Computed values

formula; symmetry; system; functional; remark; result
Cu3NbS2Te2; Cmm2; I substituting for Te, 1 in 8; DD-RSH-CAM; -; "computed energy gap between occupied and unoccupied states 1.002 eV; net μ_spin per cell 1 μ_B; maximum site-projected spin moment 0.517 μ_B"
(110) La5Au surface; P4/mmm; 7.9-Å-thick slab; DFT-PBEsol; -; work function φ 3.02 eV
Zr2SnS6; P-3m1; Se_S center (site 3 of 3), 1 in every 24 substituted; DFT (LDA); doubtful: it includes the strain energy of another functional's geometry; ΔE_sub 0.71 eV
(0001) VMo4 surface; R-3m; 4.5-Å-thick slab; DFT-r2SCAN; -; work function φ 3.69 eV
La3CrAlS7; P6_3; -; PBEsol+DMFT; -; "maximum long-time d-shell magnetic moment in the paramagnetic phase 3.800 μ_B; largest instantaneous d-electron local moment 3.938 μ_B"
Lu5Ga3O; Fmmm; -; rev-vdW-DF2; -; density of states within about 0.4 eV of the Fermi energy 0.524 states/eV per atom
SrPtSn3; Fmm2; -; BEEF-vdW; -; volume per atom 27.7 Å^3/atom
TaRhNi4; F-43m; -; rev-vdW-DF2; -; E_form -0.30 eV atom⁻¹
(001) AuCu3In surface; Imma; 19.1-Å-thick slab; DFT-HSE06; -; work function φ 4.25 eV
Hf2IrAl3; P63/mmc; -; r²SCAN-L; -; density of states within about 0.4 eV of the Fermi energy 0.794 states/eV per atom
(110) TiNb2Cu surface; P4mm; 6.9-Å-thick slab; r²SCAN+rVV10; -; work function φ 4.46 eV
MnWO4; P-1; Va_W× center, 36-site supercell; DFT-r2SCAN; -; "avg. 1NN radial relaxation around the defect (+ outward, − inward) 0.356 angstrom; maximum host-atom displacement 0.623 angstrom"